DFT results

[HSE06] ZrTa2 intermetallic (space group P6_3/mmc, #194), (10-10) facet, 14.4 Å thick: calculated band gap E_g = 0.00 eV
[HSEsol] O4 Sc4 Se4 Ti1(001) surface (space group C2/m, #12), 16.2 Å thick: calculated band gap E_g = 0.00 eV
[HSE06] Mg2Sc3Ni2 intermetallic, (110)-cut slab, thickness: approx. 11 Å, indexing: ordered cell: calculated band gap E_g = 0.00 eV
[HSE06] MgCdZn2SeS3 (space group Cm): calculated band gap E_g = 2.28 eV
[LDA] RhPt2Zn3 intermetallic (space group P4/mmm, #123): calculated band gap E_g = 0.00 eV
[HSE06] cesium technetium bromide (Cs2TcBr6), (110)-cut slab, roughly 11 angstroms thick, using the ordered phase's crystallographic axes, outermost bromine atoms replaced by iodine (remark: doubtful: the run may have ended in a false, metastable or unconverged electronic or spin state): calculated band gap E_g = 0.00 eV
[GAM] Cd5 S2 Te3(100) surface (space group Imm2, #44), 4.4 Å thick: calculated band gap E_g = 2.07 eV
[PBEsol] Hg1 S2 Te3 Zn4(010) surface (space group Cm, #8), 8.3 Å thick: calculated band gap E_g = 1.62 eV
[r2SCAN] calcium vanadium chromium boride (CaVCrB6) (space group Imm2, #44): calculated band gap E_g = 0.00 eV
[r2SCAN] YTaN2 (space group R-3m), (10-10) surface, 3.7 Å film: calculated band gap E_g = 0.00 eV
[PBEsol] MgTiZn2 intermetallic (space group Fm-3m, #225): calculated band gap E_g = 0.00 eV
[HSE06] V5GaAl2, (100) film, about 9 Å thick ({110} on the underlying tetragonal axes): calculated band gap E_g = 0.00 eV